DFT results

compound & symmetry & case & functional & result \\
\hline
ordered Mg$_{0.5}$Zn$_{0.5}$Se & P3m1, no. 156 & - & MACE-MPA-0+D3(BJ) (machine-learned potential) & compression modulus 55 GPa \\
ordered Ga$_{0.5}$Al$_{0.5}$N & R-3m, no. 166 & - & GW (G0W0 from PBE) & calculated lowest direct band-gap energy E$_{dir}$ 4.184 eV \\
ilmenite sodium bismuthate & - & +1.8% shear strain between [11-20] and [1-100] & PBE+D3 & strain energy 0.497 meV per atom; shearing stress 0.648 GPa \\
α-titanium nitride bromide & - & +1.5% biaxial strain in the (001) plane, other dimensions held & HSEsol & calculated lowest direct band-gap energy E$_{dir}$ 1.398 eV \\